Simulation summary

an O vacancy near the interface of amorphous HfO2 on amorphous InGa3Zn2O8 (1.0 Å into the amorphous HfO2 from interface 1) was studied in DFT (r2SCAN) (remark: one site in one model; one charge is only metastable; the same calculation in HSE06 missed its lab check), where its transition level above valence band of amorphous InGa3Zn2O8 (+1/0) equals 3.08 eV.
V_O + N near the interface of a-Al₂O₃ on a-InGa₃Zn₂O₈ (depth in a-InGa₃Zn₂O₈ = 1.1 Å, relative to interface 1) was studied in hybrid DFT (HSE06) (remark: one site in one model; a metastable level; the glass itself may hold the carrier; includes a wider rearrangement of the stack; an unsure charge correction; its depth differs with its charge; this method missed its lab check), where its transition level above valence band of amorphous InGa3Zn2O8 (+4/+3) equals 1.88 eV.